{"formula": "beta-Ga₂O₃", "case": "Al-Ti pair (Al_Ga–Ti_Ga), charge 0, spin 1/2, on the Ga site with 6 O at a mean 2.00 Å and the Ga site with 6 O at a mean 2.00 Å, about C1 symmetry, nucleus: Ga with 4 O at 1.83 to 1.87 Å, 3.44 Å from the atom with the most spin", "xc": "PBEsol on HSE06 geometries", "⁶⁹Ga quadrupolar coupling constant CQ [MHz]": 15.4, "spin-up minus spin-down electron count in the atom's Voronoi cell [electrons]": 0.001}
{"formula": "wurtzite GaN", "sg": "P6₃mc, no. 186", "case": "W in an interstitial position (Wᵢ), charge +1, spin 1/2, about Cs symmetry, nucleus: Ga with 4 N at 1.93 to 1.95 Å, 4.96 Å from the atom with the most spin, mean of 2 alike", "xc": "r2SCAN on HSE06 geometries", "⁶⁹Ga quadrupolar coupling constant CQ [MHz]": -6.62, "spin-up minus spin-down electron count in the atom's Voronoi cell [electrons]": 0.002}